- cobalt disilicide (Fm-3m): PBEsol + defect scattering theory (remark: not checked against measurements) specific residual resistivity of excess Co present as Co_i, per at.% at low concentration 7.95 μΩ·cm, Δρ0 per at.% excess Si, Si_Co antisite-compensated, dilute limit 7.26 μΩ·cm
- the gas-phase reaction BiH2(OiPr) → BiH2(OH) + propene: transition-state theory on r²SCAN-D4//PBE0-D3(BJ) (remark: not checked against measurements) log10[k∞(200 °C)/s⁻¹] -10.9, log10[k∞(300 °C)/s⁻¹] -6.6, log10[k∞(400 °C)/s⁻¹] -3.5
- bare Ru(0001) versus amorphous TiO2 with 4.1 OH per nm², initial uptake of tricarbonyl(trimethylenemethane)ruthenium after the inhibitor trimethoxy(propyl)silane (100 Pa; a layer with a one-molecule gap in each cell wherever it stays), precursor at 10 Pa: transition-state theory on r²SCAN+rVV10 (no better than guessing on published processes) (remark: this method missed its lab check on sticking probabilities; first steps on ideal surfaces, not a film's selectivity; one patch of a glass that a learned potential made; the limits are for a further step that takes 1 s or no time; this approach missed its lab check on selectivity; uptake on Ru(0001) may be too high) lower limit of log10 r_uptake(Ru(0001)) − log10 r_uptake(TiO2) at 250 °C 9.8, lower limit of log10 r_uptake(Ru(0001)) − log10 r_uptake(TiO2) at 350 °C 9.0, upper limit of log10 of the uptake rate on Ru(0001) over that on TiO2 at 250 °C 12.0, upper limit of log10 of the uptake rate on Ru(0001) over that on TiO2 at 350 °C 12.9
- the gas-phase ion-pair formation e⁻ + CCl3Br → CCl2Br⁺ + Cl⁻ + e⁻: CCSD(T)//ωB97X-D3(BJ) (remark: not checked against measurements) thermochemical threshold Eth(0 K) 7.35 eV
- 4H-silicon carbide, nitrogen–nitrogen complex (N_i–N_i), 4H polytype, charge -1, spin 1/2, about C1 symmetry, nucleus: N with 1 C at 1.38 Å and 3 Si at 1.80 to 2.01 Å, part of the defect and with the most spin: r²SCAN on HSE06 geometries (remark: this charge is never the stable one; in a test radical the isotropic part was over 25% off the all-electron value) a_iso(¹⁴N) 23.3 MHz, b(¹⁴N) in A∥ = a + 2b 21.0 MHz
- amorphous indium gallium zinc oxide with an atomic ratio of In:Ga:Zn = 4:2:3, Zn atom (bonded to 4 O; to 5 O without the defect; 3.86 Å from the defect) at interstitial H (charge +1; as a hydroxyl; nearest metals Zn at 2.3 Å, Zn at 2.4 Å, Zn at 2.4 Å, In at 2.5 Å and Ga at 3.0 Å): LAK on r²SCAN geometries (remark: such values missed their lab check; a learned potential made the glass; the sign means little, as η is near 1) ⁶⁷Zn C_Q -15.3 MHz
- amorphous Si36N22C28H54 (SiCN:H, [H] = 39 at.%), one H2O molecule, at the limiting aperture of a single model cell, centered 1.94 Å from the closest atom of the undeformed glass, with a nearest contact of 1.90 Å from diffusant H to network H: transition-state theory on r²SCAN+rVV10 (remark: not checked against measurements; the glass is a bond-switching model; may hold only below about 10^3 Pa; for the intact gas, which may also react with the glass; uncertain by an order of magnitude or more; a real film may be far more permeable) log₁₀[P/(mol m⁻¹ s⁻¹ Pa⁻¹)] (that cell, dilute gas, 25 °C) -15.9
- Si–O bond cleavage by aqueous F⁻ in SiF3-OGe(OH)3 (a cluster model of SiGe oxide), associative attack at 1 molar etchant, with 3 more water molecules included explicitly: r²SCAN-D4/SMD//B3LYP-D4 (remark: this method missed its lab check) ΔG_TS4 relative to the sum of the isolated reactants (Si-O scission, T = 25 °C) -18.3 kJ/mol, free energy of the product complex with respect to the isolated reactants at 25 °C -37.3 kJ/mol
- α-cristobalite SiO2(101) with 4.9 single silanols per nm², Cl atom (in Cl2Si; bonded to Si; one of 2 alike) of reacted SiCl2 (turned into Cl2HOSi (with OH from the slab, on Si)), coverage 0.61 per nm²: PBEsol ΔSCF on r²SCAN+rVV10 geometries (remark: not checked against measurements; other products may be lower) Cl 2p3/2 binding energy minus that of Cl bonded to Si in gaseous SiCl2 -0.63 eV
- the gas-phase dissociation AsH2(NEt2) → AsH(NEt2) + H: B2GP-PLYP-D3(BJ)//ωB97X-D3(BJ) (remark: not checked against measurements) D_0 2.71 eV
- amorphous indium gallium zinc oxide with an atomic ratio of In:Ga:Zn = 10:1:1, O atom (bonded to 4 In; 3.84 Å from the defect) at interstitial H (charge +1; as a hydroxyl; nearest metals In at 2.6 Å, In at 2.7 Å, In at 2.7 Å, Ga at 2.9 Å and In at 3.0 Å): r2SCAN (remark: not checked against measurements; a learned potential made the glass; without the cell's charged background, about 0.2 eV higher per unit of positive charge; with the core hole its sign may differ) initial-state O 1s core-level binding energy shift relative to the O average in the defect-free film 0.26 eV, initial-state ΔBE(O 1s) vs. the same atom without the defect -0.02 eV
- ruthenium aluminide (Pm-3m), palladium-for-ruthenium substitution (Pd_Ru): PBEsol + defect scattering theory (remark: not checked against measurements) residual resistivity per atomic percent in the dilute limit 1.92 μΩ cm per at.%